Computed values

amorphous In-Ga oxide (In:Ga = 1:1), O atom (bonded to 3 In and 1 Ga; 2.46 Å from the defect) at an O vacancy holding one H (charge -1; as H on metal; the missing O was bonded to 1 In and 2 Ga; nearest metals Ga at 1.6 Å, Ga at 1.6 Å, In at 2.3 Å, In at 3.4 Å and Ga at 3.6 Å) by r²SCAN (remark: not checked against measurements; a learned potential made the glass; metals trap two of the electrons, and in HSE06 such forms are almost never as stable as charge +1; without the cell's charged background, about 0.2 eV higher per unit of positive charge; with the core hole its sign may differ) => O 1s binding energy shift in the initial-state approximation, relative to the O mean in the pristine film -0.20 eV, initial-state ΔBE(O 1s) vs. the same atom without the defect -0.39 eV
freestanding HfO2 membrane with (112) faces and 8 cation layers, derived from the tetragonal P42/nmc polymorph, indexing cell 3.6 Å × 3.6 Å × 5.2 Å, NH3 uptake of 3 per 36 Å² per side by PBEsol on r²SCAN+rVV10 geometries (remark: not checked against measurements; the film left that phase as it relaxed, and what it became depends on the search; the bare film is only metastable) => [E(slab + n NH3) − E(bare slab) − n E(NH3)]/n -1.339 eV
Re (P63/mmc, #194), freestanding 0.72-nm-thick (10-10)-oriented thin film, 6 atomic layers, both surfaces Re-terminated and cleaved 0.80 Å above the next layer, T = 300 K, transport along [1-210] by PBEsol on rescaled r²SCAN geometries (remark: not checked against measurements) => Sharvin conductance per width GSh/W at a Fermi-level offset of -0.2 eV 14.4 G₀/nm, Sharvin conductance per width GSh/W at a Fermi-level offset of -0.1 eV 13.4 G₀/nm, Sharvin conductance per width GSh/W at a Fermi-level offset of +0.1 eV 12.0 G₀/nm, Sharvin conductance per width GSh/W at a Fermi-level offset of +0.2 eV 12.5 G₀/nm
slab of AlN(10-10) with one OH adsorbed at each top-layer Al site and one H at each top-layer N site, etch step *Al + *OH + HI(g) → *Al-I + H2O(g) (HI turning OH into H2O), periodic slab with a lateral area of 0.93 nm² by r²SCAN+rVV10 (remark: the surface is metastable, as it has a lower form) => calculated electronic band gap of the thin slab prior to the step, with surface states included 5.09 eV, calculated electronic gap of the thin product slab (surface states included, no gas-phase products present) 4.65 eV
gaseous pyridine, C atom (bonded to H and 2 C; the higher in binding energy of 2 such), isolated, in vacuum by CCSD(T) with a fixed core hole on r²SCAN+rVV10 geometries => ΔBE(C 1s) vs. gas-phase CH4 (reference C bonded to 4 H) 0.22 eV
Al on Se's site in free-standing monolayer InSe by HSE (remark: the defect holds the carrier little better than the perfect sheet does; the same atoms are lower as another defect; such values missed their lab check) => ε(+/2+) − Ev -0.15 eV, Ec − ε(+/2+) 2.42 eV, Fermi-level position of the +2/+1 charge-state transition, with the vacuum level as zero -6.59 eV
α-Al2O3 (R-3c), Ca on Al's site next to F on O's site, in its lowest form at each charge by r²SCAN (remark: not checked against measurements) => ε(2-/0) − Ev 6.88 eV, pressure coefficient of ε(0/-2) − EV 17 meV/GPa, pressure coefficient of the depth of the (0/-2) charge transition level below the conduction band edge 33 meV/GPa
bixbyite In2O3 (Ia-3), Mo on In's site next to Si on In's site, charge +2, spin 1, on the In site with 6 O at a mean 2.19 Å and the In site with 6 O at a mean 2.19 Å, about C1 symmetry, nucleus: In with 6 O at 2.16 to 2.33 Å, 3.41 Å from the atom with the most spin by DD-PBE0 on HSE06 geometries (remark: the isotropic part lacks core polarization) => indium-115 isotropic HFC constant 82.8 MHz, ¹¹⁵In anisotropic HF coupling A_aniso (A∥ = A_iso + 2A_aniso) 1.34 MHz
pre-reactive complex for gas-phase ligand exchange between Ti(CH3)Cl3 and SiH3N(CH3)2 to give Ti(N(CH3)2)(CH3)Cl2 and SiH3Cl, singlet spin state by ωB97X-D3(BJ) => Ti-Cl bond length (bond that breaks during the reaction) 2.22 angstrom, Mayer bond index of the Ti-Cl bond that the reaction cleaves 1.05, Si-N bond length (bond that breaks during the reaction) 1.78 angstrom, Mayer bond index of the Si-N bond that the reaction cleaves 0.88, Ti-N bond distance (bond that forms during the reaction) 2.45 angstrom, Mayer bond order of the new Ti–N bond made by the reaction 0.24
isolated Zn adatom on the 4H SiC(0001) surface in which each top Si atom carries a single H by r²SCAN+rVV10 (remark: this method missed its lab check on metal adatoms) => adatom binding energy relative to the free atom (negative = bound) -0.095 eV
bare (100) surface of TiN, ordered monolayer of the sulfonic acid C10H5F17O3S (R-SO3H → RSO3* + ½ H2, R = 1H,1H,2H,2H-perfluorodecyl), areal density 3.74 nm⁻², 2-molecule supercell by BEEF-vdW on rev-vdW-DF2 geometries (remark: this kind of calculation missed its lab check; such changes were mostly too negative) => work-function modification Δϕ due to the coating 2.42 eV
N replacing O, plus added F, near the interface of an amorphous HfO2 layer on amorphous In2O3, at a depth of 5.5 Å in amorphous In2O3 from interface 1 by HSE (remark: one site in one model; includes a wider rearrangement of the stack; an unsure charge correction; not checked against measurements) => dissociation energy for release of a free F atom, defect charge q = +4 in both initial and final states 4.11 eV
NTa (P-6m2, #187), V_N–P complex, P with 6 Ta and 8 N neighbors by r²SCAN => partial charge on phosphorus from Bader analysis -1.26 e, QTAIM atomic basin volume of P 13.8 Å^3
amorphous In-Ga-Zn oxide (In:Ga:Zn = 3:2:1), O atom (bonded to 1 In and 2 Ga; to 2 In and 2 Ga without the defect; 2.40 Å from the defect) at an O vacancy (charge +2; the missing O was bonded to 3 In and 1 Ga; nearest metals In at 2.3 Å, In at 2.4 Å, Ga at 2.4 Å, In at 2.5 Å and Ga at 3.7 Å) by LAK on r²SCAN geometries (remark: such values missed their lab check; a learned potential made the glass) => nuclear quadrupole coupling constant C_Q of ¹⁷O 3.62 MHz
F-saturated diamond(111) surface with each top C bearing one F, etch step (*C)3CF + F(g) → (*C)2CF2 + *C• (F• breaking the C-C back bond), lateral cell area of 0.88 nm² by rev-vdW-DF2//r²SCAN+rVV10 (remark: r2SCAN+rVV10 missed its lab check on barriers; semilocal DFT tends to lower or remove radicals' barriers) => activation energy Ea, referenced to the adsorbed state 5.17 eV, TS energy relative to separated reactants 5.02 eV
a-InGaZnO (In:Ga:Zn = 2:3:1), O atom (bonded to 1 In and 2 Ga at 1.83 to 2.16 Å), undefected host, quenched structure no. 5 by r²SCAN (remark: such values missed their lab check; a learned potential made the glass) => nuclear quadrupole coupling constant C_Q of ¹⁷O 4.52 MHz, EFG asymmetry parameter η 0.34